{"formula": "low-density amorphous InGaZnO4 (5.53 g/cm³)", "case": "Ga atom (bonded to 4 O at 1.82 to 1.88 Å), no defects, quench #4", "xc": "HSE06 on r²SCAN geometries", "remark": "such values missed their lab check; a learned potential made the glass", "quadrupole coupling C_Q of ⁷¹Ga [MHz]": 26.4}